Calculations on orthorhombic SnScCuSe₄ (space group #74) with DFT-r2SCAN yield a calculated density of 5.427 g/cm³, an avg. NN distance rNN of 2.506 Å, a lattice parameter a of 7.698 Å, a unit cell dimension b of 7.857 Å, a unit-cell edge length c of 10.99 Å and an average distance from the Sc site to its 6 nearest neighbors of 2.711 Å.
With PET-OMat-S (machine-learned potential), we obtain for cubic RuIrMnTi (space group #215) a ΔEf of -0.46 eV/atom.
With optB88-vdW, we obtain for NbSnPtTe6 (space group R3) a D(E) averaged from about 0.2 eV below to about 0.2 eV above EF of 0.520 states/eV per atom.
Calculations on orthorhombic NbTaAs₂ (space group #44) (-2.4% isotropic strain within the (001) plane) with DFT-r2SCAN yield a volume of 17.1 Å³ per atom.
Calculations on ZrCoNi6 (space group P4/mmm) with DFT-PBEsol yield a ΔEf of -0.16 eV/atom.
With RPA@r²SCAN, we obtain for AuCd-type PtNb a ΔEf of -0.69 eV/atom.
Calculations on trigonal Sn₃ZrS₇Te (space group #156) with rev-vdW-DF2 yield a volume of 23.9 Å³ per atom.
With DFT-PBEsol, we obtain for monoclinic WHfZr₄N₆ (space group #12) a lowest optical phonon frequency at Γ (imaginary shown as negative) of 85.12 1/cm.